First-principles data

Within transition-state theory on CCSD(T)//PBE0-D3(BJ), the gas-phase reaction AsEt3 + H2O → AsEt2(OH) + C2H6 (remark: not checked against measurements; the barrier from the reactants' complex may be much higher) is found to have a log10 of the rate per molecule in s⁻¹ under 100 Pa of the co-reactant (200 °C) of -27.5, a log10 of the rate per molecule in s⁻¹ under 100 Pa of the co-reactant (300 °C) of -22.2 and a log10 of the rate per molecule in s⁻¹ under 100 Pa of the co-reactant (400 °C) of -18.4.